K$_2$TaNb$_5$O$_{16}$ (P1) by SevenNet-0 (machine-learned potential) → frequency of the lowest Γ-point optical mode (negative values denote imaginary frequencies) 67.02 cm⁻¹
AsF4 (P1), at 4.5 GPa by HSE06+D3(BJ) → frequency of the lowest Γ-point optical mode (negative values denote imaginary frequencies) 24.65 cm⁻¹